DFT results

Task: estimate the hybrid DFT (HSE06) result for the tantalum carbide TaC2 [No. 191] (constrained to the TaB2 lattice).
Answer: DOS near E_F (about ±0.2 eV) 0.388 states/eV per atom and mean carrier speed at the Fermi energy 9.508 10⁵ m/s